{"compound": "Cs₂LiCdF₆", "space_group": "I4/mmm", "method": "SevenNet-0 (machine-learned potential)", "lowest zone-center optical phonon frequency (negative if imaginary) [cm-1]": -32.14}